DFT results

Within HSE06, a (110) thin film of Au$_4$ScCa (thickness ≈ 10 Å, Ag substituted for the outermost Au) is found to have a D(E) averaged from about 0.2 eV below to about 0.2 eV above E$_F$ of 0.464 states/eV per atom.
A (11$\bar{2}$0) thin film of ZnAgPdBa (thickness ≈ 9 Å, Cu substituted for the outermost Ag) was studied in r²SCAN, where its D(E) averaged from about 0.2 eV below to about 0.2 eV above E$_F$ equals 0.338 states/eV per atom.
a (1 1 0)-oriented MoTiC surface (space group I4$_1$md) (thickness t = 7.5 Å) was studied in PBEsol, where its D(E) averaged from about 0.2 eV below to about 0.2 eV above E$_F$ equals 0.703 states/eV per atom.
Within LDA, L12 Tl$_3$Y is found to have a D(E) averaged from about 0.2 eV below to about 0.2 eV above E$_F$ of 0.488 states/eV per atom and a mean Fermi speed of 6.782 10⁵ m/s.
Within r2SCAN+SOC, the (110) surface of Ti5Ru3 (space group P4/mmm) (10.8 Å film) is found to have a D(E) averaged from about 0.2 eV below to about 0.2 eV above E$_F$ of 0.678 states/eV per atom.
a (0 0 1)-oriented Ag$_3$AuMg surface (space group Cmcm) (thickness t = 8.1 Å) was studied in HSE06, where its D(E) averaged from about 0.2 eV below to about 0.2 eV above E$_F$ equals 0.314 states/eV per atom.
Within LDA, a (1 0 0)-oriented AgMgSr surface (space group Pnma) (thickness t = 7.7 Å) (remark: doubtful) is found to have a D(E) averaged from about 0.2 eV below to about 0.2 eV above E$_F$ of 0.612 states/eV per atom.
Zr2NbSe6 (space group C2/m) was studied in HSE06+D3(BJ), where its D(E) averaged from about 0.2 eV below to about 0.2 eV above E$_F$ equals 0.271 states/eV per atom.
Within LDA, B19 PtMo is found to have a D(E) averaged from about 0.2 eV below to about 0.2 eV above E$_F$ of 0.733 states/eV per atom and a mean Fermi speed of 3.699 10⁵ m/s.
Within PBEsol, the (11-20) surface of Co3Zn (space group P-6m2) (3.8 Å film) is found to have a D(E) averaged from about 0.2 eV below to about 0.2 eV above E$_F$ of 1.031 states/eV per atom, a spin polarization near the Fermi level of -62.76 % and a highest spin moment of any atom of 1.893 μB.
the YMnAu4 (110) surface (space group P4/mmm, No. 123) (7.5 Å thick layer) was studied in PBEsol, where its D(E) averaged from about 0.2 eV below to about 0.2 eV above E$_F$ equals 0.509 states/eV per atom and its highest spin moment of any atom equals 4.112 μB.
Within rVV10, RuLaSi$_2$ (space group P2$_1$/m) is found to have a D(E) averaged from about 0.2 eV below to about 0.2 eV above E$_F$ of 0.426 states/eV per atom.
Within HSE06, a (1 0 0)-oriented InAg$_2$MgBa surface (space group I$\bar{4}$m2) (thickness t = 6.8 Å) (remark: doubtful) is found to have a D(E) averaged from about 0.2 eV below to about 0.2 eV above E$_F$ of 0.360 states/eV per atom.
Within PBEsol, a (11$\bar{2}$0)-oriented SnSi$_3$C$_2$Ge$_2$ surface (space group P3m1) (thickness t = 5.4 Å) is found to have a D(E) averaged from about 0.2 eV below to about 0.2 eV above E$_F$ of 0.335 states/eV per atom.
a (11$\bar{2}$0)-oriented In$_2$AgAuNi surface (space group P3m1) (thickness t = 8.8 Å) was studied in HISS (remark: doubtful), where its D(E) averaged from about 0.2 eV below to about 0.2 eV above E$_F$ equals 0.363 states/eV per atom.
Within PBEsol, a (1 0 0)-oriented AlZn$_2$Mg$_2$ surface (space group P4/mbm) (thickness t = 9.9 Å) is found to have a D(E) averaged from about 0.2 eV below to about 0.2 eV above E$_F$ of 0.429 states/eV per atom.